DFT results

| formula | system | theory | remark | C_Q(⁷¹Ga) [MHz] | EFG asymmetry parameter η |
|---|---|---|---|---|---|
| low-density amorphous InGaZnO<sub>4</sub> (5.53 g/cm³) | Ga atom (bonded to 4 O; 3.75 Å from the defect) at interstitial H (charge -1; as H on metal; nearest metals Zn at 1.8 Å, In at 1.9 Å, Ga at 2.6 Å, Zn at 2.7 Å and Ga at 3.4 Å) | DFT-r2SCAN | such values missed their lab check; a learned potential made the glass; usually not the lowest form at this charge | 12.1 | 0.18 |